DFT results

When AlBr4In (No. 52) is calculated with r²SCAN, the stabilisation energy of the self-trapped hole relative to the delocalised hole is 0.83 eV and the position of the hole polaron level relative to the valence band edge is 2.03 eV.

When BaF35Mg9ORb17 (No. 107) is calculated with r2SCAN+rVV10, the stabilisation energy of the self-trapped hole relative to the delocalised hole is 1.21 eV and the position of the hole polaron level relative to the valence band edge is 2.42 eV.